Relaxed structures from a DFT study of an ordered alloy with Ta on 1 of 16 Ru sites in Ru (P63/mmc); neutral Ru15Ta cell of symmetry P-6m2, in tension along [0001]

They can include metastable forms, forms that only their symmetry keeps from distorting, and reference structures, such as a clean host or a free molecule. Many lattices were held, and may come from another functional.

The crystal with its guest (Ru15Ta), relaxed in r2SCAN with the lattice free:
{"group": "P-6m2", "cell": {"a": 5.433, "c": 8.597}, "sites": [["Ru", "1b", 0, 0, 0.5], ["Ru", "2i", "2/3", "1/3", 0.2486], ["Ru", "3j", 0.502, 0.0039, 0], ["Ru", "3k", 0.504, 0.0079, 0.5], ["Ru", "6n", 0.1689, 0.3378, 0.2547], ["Ta", "1a", 0, 0, 0]]}

The crystal with its guest (Ru15Ta), relaxed in r2SCAN with its tensile strain held at 1% and its other strains free:
{"group": "P-6m2", "cell": {"a": 5.421, "c": 8.683}, "sites": [["Ru", "1f", "2/3", "1/3", 0.5], ["Ru", "2h", "1/3", "2/3", 0.2486], ["Ru", "3j", 0.1686, 0.3371, 0], ["Ru", "3k", 0.1705, 0.341, 0.5], ["Ru", "6n", 0.3289, 0.1645, 0.255], ["Ta", "1e", "2/3", "1/3", 0]]}

The crystal with its guest (Ru15Ta), relaxed in r2SCAN with its tensile strain held at 2.5% and its other strains free:
{"group": "P-6m2", "cell": {"a": 5.403, "c": 8.812}, "sites": [["Ru", "1f", "2/3", "1/3", 0.5], ["Ru", "2h", "1/3", "2/3", 0.2487], ["Ru", "3j", 0.1685, 0.3369, 0], ["Ru", "3k", 0.1701, 0.3402, 0.5], ["Ru", "6n", 0.3291, 0.1645, 0.2555], ["Ta", "1e", "2/3", "1/3", 0]]}

The crystal with its guest (Ru15Ta), relaxed in r2SCAN with its tensile strain held at 5% and its other strains free:
{"group": "P-6m2", "cell": {"a": 5.379, "c": 9.027}, "sites": [["Ru", "1f", "2/3", "1/3", 0.5], ["Ru", "2h", "1/3", "2/3", 0.2487], ["Ru", "3j", 0.1682, 0.3365, 0], ["Ru", "3k", 0.1694, 0.3389, 0.5], ["Ru", "6n", 0.3293, 0.1647, 0.2566], ["Ta", "1e", "2/3", "1/3", 0]]}

The crystal with its guest (Ru15Ta), relaxed in r2SCAN with its tensile strain held at 7.5% and its other strains free:
{"group": "P-6m2", "cell": {"a": 5.356, "c": 9.242}, "sites": [["Ru", "1b", 0, 0, 0.5], ["Ru", "2i", "2/3", "1/3", 0.2483], ["Ru", "3j", 0.5013, 0.0025, 0], ["Ru", "3k", 0.5022, 0.0043, 0.5], ["Ru", "6n", 0.1686, 0.3371, 0.2581], ["Ta", "1a", 0, 0, 0]]}

The crystal with its guest (Ru15Ta), relaxed in r2SCAN with its tensile strain held at 10% and its other strains free:
{"group": "P-6m2", "cell": {"a": 5.334, "c": 9.457}, "sites": [["Ru", "1b", 0, 0, 0.5], ["Ru", "2i", "2/3", "1/3", 0.2447], ["Ru", "3j", 0.5011, 0.0021, 0], ["Ru", "3k", 0.5022, 0.0043, 0.5], ["Ru", "6n", 0.1685, 0.3371, 0.2618], ["Ta", "1a", 0, 0, 0]]}

The crystal with its guest (Ru15Ta), relaxed in r2SCAN with its tensile strain held at 12.5% and its other strains free:
{"group": "P-6m2", "cell": {"a": 5.307, "c": 9.672}, "sites": [["Ru", "1b", 0, 0, 0.5], ["Ru", "2i", "2/3", "1/3", 0.2303], ["Ru", "3j", 0.5001, 0.0003, 0], ["Ru", "3k", 0.5021, 0.0043, 0.5], ["Ru", "6n", 0.1681, 0.3362, 0.2667], ["Ta", "1a", 0, 0, 0]]}

The crystal with its guest (Ru15Ta), relaxed in r2SCAN with its tensile strain held at 15% and its other strains free:
{"group": "P-6m2", "cell": {"a": 5.279, "c": 9.887}, "sites": [["Ru", "1b", 0, 0, 0.5], ["Ru", "2i", "2/3", "1/3", 0.2213], ["Ru", "3j", 0.001, 0.5005, 0], ["Ru", "3k", 0.502, 0.0041, 0.5], ["Ru", "6n", 0.1678, 0.3355, 0.2709], ["Ta", "1a", 0, 0, 0]]}

The crystal with its guest (Ru15Ta), relaxed in r2SCAN with its tensile strain held at 8.75% and its other strains free:
{"group": "P-6m2", "cell": {"a": 5.345, "c": 9.349}, "sites": [["Ru", "1b", 0, 0, 0.5], ["Ru", "2i", "2/3", "1/3", 0.2467], ["Ru", "3j", 0.5012, 0.0024, 0], ["Ru", "3k", 0.5022, 0.0044, 0.5], ["Ru", "6n", 0.1686, 0.3371, 0.2598], ["Ta", "1a", 0, 0, 0]]}

The crystal with its guest (Ru15Ta), relaxed in r2SCAN with its tensile strain held at 11.23% and its other strains free:
{"group": "P-6m2", "cell": {"a": 5.322, "c": 9.562}, "sites": [["Ru", "1f", "2/3", "1/3", 0.5], ["Ru", "2h", "1/3", "2/3", 0.2373], ["Ru", "3j", 0.1673, 0.3346, 0], ["Ru", "3k", 0.1687, 0.3373, 0.5], ["Ru", "6n", 0.3297, 0.1649, 0.2638], ["Ta", "1e", "2/3", "1/3", 0]]}

The crystal with its guest (Ru15Ta), relaxed in PBEsol with the lattice free:
{"group": "P-6m2", "cell": {"a": 5.409, "c": 8.568}, "sites": [["Ru", "1b", 0, 0, 0.5], ["Ru", "2i", "2/3", "1/3", 0.2487], ["Ru", "3j", 0.5017, 0.0034, 0], ["Ru", "3k", 0.5035, 0.0071, 0.5], ["Ru", "6n", 0.1688, 0.3377, 0.2547], ["Ta", "1a", 0, 0, 0]]}

The crystal with its guest (Ru15Ta), relaxed in PBEsol with its tensile strain held at 1% and its other strains free:
{"group": "P-6m2", "cell": {"a": 5.396, "c": 8.654}, "sites": [["Ru", "1b", 0, 0, 0.5], ["Ru", "2i", "2/3", "1/3", 0.2488], ["Ru", "3j", 0.5017, 0.0033, 0], ["Ru", "3k", 0.5034, 0.0068, 0.5], ["Ru", "6n", 0.1688, 0.3376, 0.255], ["Ta", "1a", 0, 0, 0]]}

The crystal with its guest (Ru15Ta), relaxed in PBEsol with its tensile strain held at 2.5% and its other strains free:
{"group": "P-6m2", "cell": {"a": 5.379, "c": 8.782}, "sites": [["Ru", "1b", 0, 0, 0.5], ["Ru", "2i", "2/3", "1/3", 0.2488], ["Ru", "3j", 0.5016, 0.0031, 0], ["Ru", "3k", 0.503, 0.0061, 0.5], ["Ru", "6n", 0.1687, 0.3374, 0.2555], ["Ta", "1a", 0, 0, 0]]}

The crystal with its guest (Ru15Ta), relaxed in PBEsol with its tensile strain held at 5% and its other strains free:
{"group": "P-6m2", "cell": {"a": 5.353, "c": 8.996}, "sites": [["Ru", "1b", 0, 0, 0.5], ["Ru", "2i", "2/3", "1/3", 0.2487], ["Ru", "3j", 0.5014, 0.0028, 0], ["Ru", "3k", 0.5025, 0.0049, 0.5], ["Ru", "6n", 0.1685, 0.3371, 0.2566], ["Ta", "1a", 0, 0, 0]]}

The crystal with its guest (Ru15Ta), relaxed in PBEsol with its tensile strain held at 7.5% and its other strains free:
{"group": "P-6m2", "cell": {"a": 5.331, "c": 9.211}, "sites": [["Ru", "1b", 0, 0, 0.5], ["Ru", "2i", "2/3", "1/3", 0.2483], ["Ru", "3j", 0.5011, 0.0023, 0], ["Ru", "3k", 0.502, 0.004, 0.5], ["Ru", "6n", 0.1685, 0.3369, 0.2582], ["Ta", "1a", 0, 0, 0]]}

The crystal with its guest (Ru15Ta), relaxed in PBEsol with its tensile strain held at 10% and its other strains free:
{"group": "P-6m2", "cell": {"a": 5.311, "c": 9.425}, "sites": [["Ru", "1b", 0, 0, 0.5], ["Ru", "2i", "2/3", "1/3", 0.2459], ["Ru", "3j", 0.501, 0.0019, 0], ["Ru", "3k", 0.5018, 0.0036, 0.5], ["Ru", "6n", 0.1684, 0.3368, 0.2613], ["Ta", "1a", 0, 0, 0]]}

The crystal with its guest (Ru15Ta), relaxed in PBEsol with its tensile strain held at 12.5% and its other strains free:
{"group": "P-6m2", "cell": {"a": 5.286, "c": 9.639}, "sites": [["Ru", "1b", 0, 0, 0.5], ["Ru", "2i", "2/3", "1/3", 0.2328], ["Ru", "3j", 0.5003, 0.0007, 0], ["Ru", "3k", 0.5017, 0.0035, 0.5], ["Ru", "6n", 0.1681, 0.3361, 0.2666], ["Ta", "1a", 0, 0, 0]]}

The crystal with its guest (Ru15Ta), relaxed in PBEsol with its tensile strain held at 15% and its other strains free:
{"group": "P-6m2", "cell": {"a": 5.258, "c": 9.853}, "sites": [["Ru", "1f", "2/3", "1/3", 0.5], ["Ru", "2h", "1/3", "2/3", 0.2242], ["Ru", "3j", 0.1663, 0.3326, 0], ["Ru", "3k", 0.1683, 0.3367, 0.5], ["Ru", "6n", 0.3314, 0.1657, 0.2705], ["Ta", "1e", "2/3", "1/3", 0]]}

The crystal with its guest (Ru15Ta), relaxed in PBEsol with its tensile strain held at 11.25% and its other strains free:
{"group": "P-6m2", "cell": {"a": 5.3, "c": 9.532}, "sites": [["Ru", "1b", 0, 0, 0.5], ["Ru", "2i", "2/3", "1/3", 0.239], ["Ru", "3j", 0.5007, 0.0013, 0], ["Ru", "3k", 0.5016, 0.0032, 0.5], ["Ru", "6n", 0.1684, 0.3367, 0.2634], ["Ta", "1a", 0, 0, 0]]}

The crystal with its guest (Ru15Ta), relaxed in RPBE with the lattice free:
{"group": "P-6m2", "cell": {"a": 5.496, "c": 8.698}, "sites": [["Ru", "1b", 0, 0, 0.5], ["Ru", "2i", "2/3", "1/3", 0.2486], ["Ru", "3j", 0.5019, 0.0038, 0], ["Ru", "3k", 0.5038, 0.0076, 0.5], ["Ru", "6n", 0.1689, 0.3377, 0.2547], ["Ta", "1a", 0, 0, 0]]}

The crystal with its guest (Ru15Ta), relaxed in RPBE with its tensile strain held at 1% and its other strains free:
{"group": "P-6m2", "cell": {"a": 5.483, "c": 8.785}, "sites": [["Ru", "1b", 0, 0, 0.5], ["Ru", "2i", "2/3", "1/3", 0.2487], ["Ru", "3j", 0.5019, 0.0037, 0], ["Ru", "3k", 0.5037, 0.0074, 0.5], ["Ru", "6n", 0.1688, 0.3376, 0.2549], ["Ta", "1a", 0, 0, 0]]}

The crystal with its guest (Ru15Ta), relaxed in RPBE with its tensile strain held at 2.5% and its other strains free:
{"group": "P-6m2", "cell": {"a": 5.466, "c": 8.915}, "sites": [["Ru", "1b", 0, 0, 0.5], ["Ru", "2i", "2/3", "1/3", 0.2487], ["Ru", "3j", 0.5018, 0.0035, 0], ["Ru", "3k", 0.5034, 0.0067, 0.5], ["Ru", "6n", 0.1687, 0.3375, 0.2554], ["Ta", "1a", 0, 0, 0]]}

The crystal with its guest (Ru15Ta), relaxed in RPBE with its tensile strain held at 5% and its other strains free:
{"group": "P-6m2", "cell": {"a": 5.441, "c": 9.133}, "sites": [["Ru", "1b", 0, 0, 0.5], ["Ru", "2i", "2/3", "1/3", 0.2486], ["Ru", "3j", 0.5015, 0.003, 0], ["Ru", "3k", 0.5026, 0.0053, 0.5], ["Ru", "6n", 0.1686, 0.3372, 0.2566], ["Ta", "1a", 0, 0, 0]]}

The crystal with its guest (Ru15Ta), relaxed in RPBE with its tensile strain held at 7.5% and its other strains free:
{"group": "P-6m2", "cell": {"a": 5.419, "c": 9.35}, "sites": [["Ru", "1b", 0, 0, 0.5], ["Ru", "2i", "2/3", "1/3", 0.2482], ["Ru", "3j", 0.5013, 0.0026, 0], ["Ru", "3k", 0.5021, 0.0043, 0.5], ["Ru", "6n", 0.1685, 0.3369, 0.2581], ["Ta", "1a", 0, 0, 0]]}

The crystal with its guest (Ru15Ta), relaxed in RPBE with its tensile strain held at 10% and its other strains free:
{"group": "P-6m2", "cell": {"a": 5.398, "c": 9.568}, "sites": [["Ru", "1b", 0, 0, 0.5], ["Ru", "2i", "2/3", "1/3", 0.245], ["Ru", "3j", 0.5011, 0.0021, 0], ["Ru", "3k", 0.502, 0.004, 0.5], ["Ru", "6n", 0.1684, 0.3368, 0.2617], ["Ta", "1a", 0, 0, 0]]}

The crystal with its guest (Ru15Ta), relaxed in RPBE with its tensile strain held at 12.5% and its other strains free:
{"group": "P-6m2", "cell": {"a": 5.372, "c": 9.785}, "sites": [["Ru", "1b", 0, 0, 0.5], ["Ru", "2i", "2/3", "1/3", 0.231], ["Ru", "3j", 0.5003, 0.0006, 0], ["Ru", "3k", 0.5022, 0.0044, 0.5], ["Ru", "6n", 0.168, 0.3359, 0.2672], ["Ta", "1a", 0, 0, 0]]}

The crystal with its guest (Ru15Ta), relaxed in RPBE with its tensile strain held at 15% and its other strains free:
{"group": "P-6m2", "cell": {"a": 5.345, "c": 10.002}, "sites": [["Ru", "1f", "2/3", "1/3", 0.5], ["Ru", "2h", "1/3", "2/3", 0.2223], ["Ru", "3j", 0.1662, 0.3325, 0], ["Ru", "3k", 0.1683, 0.3365, 0.5], ["Ru", "6n", 0.3317, 0.1658, 0.2701], ["Ta", "1e", "2/3", "1/3", 0]]}

The crystal with its guest (Ru15Ta), relaxed in RPBE with its tensile strain held at 8.75% and its other strains free:
{"group": "P-6m2", "cell": {"a": 5.409, "c": 9.459}, "sites": [["Ru", "1b", 0, 0, 0.5], ["Ru", "2i", "2/3", "1/3", 0.2467], ["Ru", "3j", 0.5012, 0.0024, 0], ["Ru", "3k", 0.5021, 0.0042, 0.5], ["Ru", "6n", 0.1684, 0.3369, 0.2598], ["Ta", "1a", 0, 0, 0]]}

The crystal with its guest (Ru15Ta), relaxed in RPBE with its tensile strain held at 11.23% and its other strains free:
{"group": "P-6m2", "cell": {"a": 5.387, "c": 9.675}, "sites": [["Ru", "1b", 0, 0, 0.5], ["Ru", "2i", "2/3", "1/3", 0.2375], ["Ru", "3j", 0.5007, 0.0014, 0], ["Ru", "3k", 0.5018, 0.0037, 0.5], ["Ru", "6n", 0.1683, 0.3366, 0.2638], ["Ta", "1a", 0, 0, 0]]}
